Calculated properties

compound, symmetry, system, theory, remark, ionization potential [eV]
(100)-oriented CsGaH4 surface, Pnma, 4.9 Å thick film, r²SCAN, -, 6.55
ordered In0.25Ga0.75Se0.875S0.125, Cm, "2D slab, 2-layer", vdW-DF3-opt1, doubtful, 5.70
GdPdSb, -, "(10-10) film, about 8 Å thick, with Ni for the outermost Pd", HSE03, -, 4.60
(11-20)-oriented ordered BaAgAs0.5Sb0.5 surface, P-6m2, 4.7 Å thick film, HISS, -, 3.94